First-principles data

When Sr3Ga2As4 in C2/c, No. 15 (gap: own, wavelength: 1550, thickness: 500) is calculated with r²SCAN with independent particles and r²SCANh's gap, at long wavelengths, the long-wavelength refractive index (IPA) is 2.97 and the zero-frequency birefringence at the independent-particle level is 0.182.
We ran r²SCAN+rVV10 on BaTaSe3 in P6_3/mmc, No. 194 and found that its current spin polarisation (positive for majority spin) is 0.00 %, its vF (rms) is 4.74 10⁵ m/s, its lowest plasma frequency ωp along any direction is 1.61 eV, its ρλ product is 47.4 10⁻¹⁶ Ω m², its ρ × λ (best axis) is 27.5 10⁻¹⁶ Ω m² and its product of bulk resistivity and mean free path along the least favourable axis is 73.9 10⁻¹⁶ Ω m².